{"compound": "amorphous In-Ga oxide (In:Ga = 2:1)", "system": "O atom (bonded to 2 In and 1 Ga; 3.80 Å from the defect) at an O vacancy holding one H (charge +1; as H on metal; the missing O was bonded to 2 In and 1 Ga; nearest metals Ga at 1.9 Å, In at 2.1 Å, In at 2.2 Å, In at 3.4 Å and In at 3.6 Å)", "method": "LAK on r²SCAN geometries", "remark": "such values missed their lab check; a learned potential made the glass", "quadrupole coupling C_Q of ¹⁷O [MHz]": 4.37}
{"compound": "lone Sb adatom on stepped Pd(111) at the B step (triangular microfacet)", "method": "transition-state theory on RPBE with PBEsol's prefactor", "remark": "the same calculation in r2SCAN+rVV10 missed its lab check on barriers; the slab's magnetism may be an artefact", "rate per path of hopping along the step's foot (25 °C) [s⁻¹]": 4100, "rate per path of hopping along the step's foot (100 °C) [s⁻¹]": 230000, "rate per path of hopping along the step's foot (250 °C) [s⁻¹]": 2.2e+07, "rate per path of hopping along the step's foot (400 °C) [s⁻¹]": 2.8e+08}
{"compound": "amorphous ternary oxide containing indium and zinc in a mole ratio of 1 to 2", "system": "O atom (bonded to 1 In and 3 Zn; 3.37 Å from the defect) at an O vacancy holding two H (charge +2; as one H on metal and a hydroxyl; the missing O was bonded to 2 In and 2 Zn; nearest metals In at 2.1 Å, Zn at 2.1 Å, Zn at 2.4 Å, In at 2.8 Å and Zn at 3.0 Å)", "method": "HSE06 on r²SCAN geometries", "remark": "such values missed their lab check; a learned potential made the glass", "quadrupole coupling C_Q of ¹⁷O [MHz]": 3.55}
{"compound": "layered hexagonal AlN co-doped with 8.33 cat% Mg and 8.33 cat% Hf, held flat", "system": "on a wurtzite-phase (0001) template at -3% epitaxial strain, single quasirandom Al40Mg4Hf4N48 supercell", "method": "HSE06 on r²SCAN+rVV10 geometries", "remark": "not checked against measurements", "energy relative to the wurtzite film [meV per formula unit]": 556.9}
{"compound": "isolated Mn adatom on Pt(111) at an A step (square microfacet)", "method": "RPBE", "remark": "the same calculation in r2SCAN+rVV10 missed its lab check on barriers", "hopping barrier on the upper terrace [eV]": 0.148, "hopping barrier along the step's foot [eV]": 0.538, "barrier for descending the step by a hop, from its upper edge [eV]": 0.338, "Ehrlich-Schwoebel barrier by a hop (descent saddle less terrace saddle) [eV]": 0.193, "barrier for descending the step by exchange, from its upper edge [eV]": 0.378, "Ehrlich-Schwoebel barrier by exchange (descent saddle less terrace saddle) [eV]": 0.233}
{"compound": "a 5-atom Bi cluster on bare InP(110)", "system": "lowest heaped or upright form", "method": "r²SCAN+rVV10", "shortest Bi-Bi distance within the cluster [Å]": 3.00, "shortest distance to a surface P atom [Å]": 2.59, "net Bader charge on the cluster [e]": 0.41, "net Hirshfeld spin moment on the cluster [μB]": 0.8, "adhesion energy against the free cluster frozen in this shape (positive if bound) [eV]": 5.79}
{"compound": "Al7BN8", "space_group": "No. 8", "system": "scandium substitutional on aluminum, ordered alloy, Wyckoff position 4b, coordinated by 4 N at an average distance of 1.90 Å", "method": "r²SCAN with HSE06 band edges", "remark": "less sure for a partly filled d or f shell; the host's gap may be too narrow", "transition level above valence band (+2/0) [eV]": 0.66, "transition level below conduction band (+2/0) [eV]": 4.43, "transition level above valence band (0/-1) [eV]": 4.52, "transition level below conduction band (0/-1) [eV]": 0.57}
{"compound": "interstitial H near the h-BN/monolayer WSe2 interface", "system": "0.5 Å into monolayer WSe2 from interface 2, bonded to 1 N in charge state +1 and to 1 B in charge state -1", "method": "HISS", "remark": "one site in one model; shallow levels aren't counted; includes a wider rearrangement of the stack", "stable charge with the Fermi level at the VBM of monolayer WSe2 [e]": 1, "stable charge with the Fermi level at the CBM of monolayer WSe2 [e]": -1}
{"compound": "PH3 adsorbed on α-quartz SiO2(0001) with 9.7 F per nm²", "system": "coverage 0.70 per nm², intact", "method": "r²SCAN+rVV10", "deformation energy of the surface [eV]": 0.01, "deformation energy of the adsorbate [eV]": 0.00, "interaction energy of the deformed adsorbate and surface [eV]": -0.22, "nonlocal dispersion term of the adsorption energy [eV]": -0.11, "zero-point energy change on adsorption [eV]": 0.03, "highest harmonic wavenumber of the adsorbate [cm-1]": 2415}
{"compound": "gas-phase adduct of BBr3 with HN(CH3)2 preceding protonolysis to BBr2N(CH3)2 and HBr", "system": "S = 0", "method": "ωB97X-D3(BJ)", "B-Br distance (bond that the reaction breaks) [Å]": 2.00, "B-Br Mayer bond order (bond that the reaction breaks)": 1.16, "H-N distance (bond that the reaction breaks) [Å]": 1.02, "H-N Mayer bond order (bond that the reaction breaks)": 0.92, "B-N distance (bond that the reaction forms) [Å]": 1.62, "B-N Mayer bond order (bond that the reaction forms)": 0.85}
{"compound": "gaseous V(NHMe)4", "system": "name: tetrakis(methylamido)vanadium", "method": "ωB97X-D3(BJ)", "Hirshfeld charge on the V atom [e]": 0.45, "Hirshfeld charge on each methylamido ligand [e]": -0.11, "Hirshfeld spin population on the V atom": 0.99, "Hirshfeld spin population on each methylamido ligand": 0.00}
{"compound": "reaction Sc(MeCp)3* → Sc(MeCp)2* + (MeCp)* on Al/Sc-terminated Al3Sc(111) precovered with 10.3 Sc per nm²", "system": "supercell area of 2.03 nm²", "method": "rev-vdW-DF2", "remark": "this method missed its lab check on clean surfaces' barriers; a lower path, on which other bonds change too, may exist; no saddle, as the path falls straight to the products; a reactant or product has no intact minimum", "energy of the proposed path's top relative to the gas-phase reactant [eV]": -4.12}
{"compound": "clean Al(111)", "system": "surface Al atom (bonded to 8 Al, and to O of the adsorbate; 0.1 Å above the adsorbate-free surface's top heavy atom; one of 2 alike) beside the adsorbed product of the step H2O → OH* + H* (H2O dissociates at a bond to H), surface coverage 0.91 nm⁻²", "method": "r²SCAN on r²SCAN+rVV10 geometries", "remark": "the product may have lower forms", "Bader charge of Al (ground state) [e]": 0.60, "Bader charge of Al (with the core hole, counting its charge) [e]": -0.63}
{"compound": "hydroxylated m-HfO2(-111) slab with 2.3 singly coordinated and 2.3 bridge-bonded OH groups per nm² of surface", "system": "C atom (in C8H19HfO3; bonded to O and 3 C; one of 2 alike) of the adsorbed product of the step O-Hf(OtBu)3* + H2O → O-Hf(OH)(OtBu)2* + tBuOH (earlier: Hf(OtBu)4 binds at O-H and loses OtBu as tBuOH), surface coverage 0.76 nm⁻²", "method": "r²SCAN on r²SCAN+rVV10 geometries", "remark": "the product may have lower forms", "Bader charge of C (ground state) [e]": 0.59, "Bader charge of C (with the core hole, counting its charge) [e]": -0.51, "adsorbate's gain of Bader electrons with the core hole (which overstates the charge transfer)": 0.14, "range of the initial-state C 1s shifts over the like atoms (highest less lowest) [eV]": 0.26}
{"compound": "reaction SiH2I2* → SiHI2* + H* on Si-terminated PtSi(011) (axes b < a < c) precovered with 3.8 CH2CHCH2 per nm²", "system": "supercell area of 1.58 nm²", "method": "r²SCAN+rVV10//rev-vdW-DF2", "remark": "the same calculation in rev-vdW-DF2 missed its lab check on clean surfaces' barriers; the barrier may be too high, as the path starts above the reactants' lowest state; the layer rearranges into a higher form than its reference, and a lower one may exist", "activation barrier from the adsorbed reactant [eV]": 1.13, "reverse activation barrier from the separately adsorbed products [eV]": 1.73, "energy of the transition state relative to the gas-phase reactant [eV]": 0.55}
{"compound": "gas-phase ion-pair formation e⁻ + ScH(iPr)2 → Sc(iPr)2⁺ (rearranged) + H⁻ + e⁻", "method": "PBE0-D3(BJ)//ωB97X-D3(BJ)", "remark": "not checked against measurements", "thermochemical threshold energy at 0 K [eV]": 7.29}
{"compound": "MgO:Cd (rock salt, 1 Cd_Mg in 16 f.u.)", "system": "zero stress, Im-3m, pseudocubic axes a ≤ b ≤ c", "method": "PBEsol on r²SCAN+rVV10 geometries", "remark": "not checked against measurements", "mean Born effective charge of Mg along a [e]": 1.99, "mean Born effective charge of Mg along b [e]": 1.99, "mean Born effective charge of Mg along c [e]": 1.99, "mean Born effective charge of Cd along a [e]": 2.11, "mean Born effective charge of Cd along b [e]": 2.11, "mean Born effective charge of Cd along c [e]": 2.11}
{"compound": "single Br atom on free-standing 1H-MoS2 (monolayer), O_S substitutional defect on the upper face", "method": "r²SCAN+rVV10", "remark": "barely checked against measurements", "binding energy (at its deepest site, against the free atom, positive if bound) [eV]": 0.71, "energy relative to ½ Br2 (at its deepest site) [eV]": 0.44, "energy relative to an adatom on the pristine sheet (at its deepest site) [eV]": 0.00}
{"compound": "ZnGaInO4", "space_group": "No. 10", "system": "interstitial fluorine atom adjacent to a hafnium substitutional on indium, with an ordered cation distribution, In sublattice site surrounded by 6 O at 2.19 Å on average, net spin moment 1 μB when the charge is +1 and 0 μB when it is 0, in a metastable geometry when it is 0", "method": "DFT-HSE06", "transition level above valence band (+1/0) [eV]": 1.30, "transition level below conduction band (+1/0) [eV]": 1.72}
{"compound": "reaction Mo((CH3)3CN)2(N(CH3)2)2* → Mo(CH3C(CH2)(CH3)N)((CH3)3CN)(N(CH3)2)2* + H* on Mo(110) precovered with 2.3 (CH3)3CN per nm²", "system": "supercell area of 1.75 nm²", "method": "harmonic transition-state theory on rev-vdW-DF2", "remark": "this method missed its lab check on clean surfaces' barriers; may be too fast, as any rise to the separated fragments isn't counted", "log10 of the forward rate constant in s⁻¹ (200 °C)": 7.5, "log10 of the forward rate constant in s⁻¹ (300 °C)": 8.6, "log10 of the forward rate constant in s⁻¹ (400 °C)": 9.3}
{"compound": "the reaction CH3* → CH2* + H* on Al/Co-terminated CoAl(110) precovered with 7.7 CH3 per nm²", "system": "0.91 nm² cell", "method": "harmonic transition-state theory on optB88-vdW//rev-vdW-DF2", "remark": "the same calculation in rev-vdW-DF2 missed its lab check on clean surfaces' barriers; the program warned about an electronic state", "log10 of the forward rate constant in s⁻¹ (200 °C)": 8.2, "log10 of the forward rate constant in s⁻¹ (300 °C)": 9.1, "log10 of the forward rate constant in s⁻¹ (400 °C)": 9.7}
{"compound": "unsupported (111) thin film of fluorite-structured CeO2 (Fm-3m) with 6 cation layers", "system": "1×2 cell, bare, 1 Hf_Ce per 102 Å² cell, dopants in the outermost cation layer", "method": "r²SCAN+rVV10", "remark": "not checked against measurements; the k-mesh can miss a band edge", "ionisation energy (face near the dopants) [eV]": 6.45, "ionisation energy (far face) [eV]": 6.41, "electron affinity (face near the dopants) [eV]": 4.52, "electron affinity (far face) [eV]": 4.49, "theoretical band gap (counting any surface states) [eV]": 1.9}
{"compound": "GaN(0001) with F at three quarters of a monolayer relative to the top Ga layer", "system": "etch step *GaF2 + HF(g) → *GaF2-F + H (on 1 N) (HF splitting its H-F bond), 1.05 nm² supercell", "method": "r²SCAN+rVV10", "remark": "not checked against measurements; other bonds change too; the polar slab has an unscreened field; the product isn't quite the equation's", "reverse barrier [eV]": 0.63}
{"compound": "aqueous conversion of [Ge(HPO4)(H2PO4)(OH)3(H2O)]²⁻ (octahedral, singlet, ligand bound by 2 phosphoryl O, protonated at phosphoryl O ×3) to [Ge(HPO4)(H2PO4)(OH)3]²⁻ (trigonal bipyramidal, singlet, ligand bound by 2 phosphoryl O, protonated at phosphoryl O ×3)", "system": "balanced by liquid water; ligand, in any protonation state: phosphate", "method": "ωB97M-V/SMD//B3LYP-D4 with 12 explicit outer waters and a learned potential's vibrations", "remark": "not checked against measurements; unsure by about 10 kJ/mol", "standard Gibbs energy change at 25 °C [kJ/mol]": 10.0}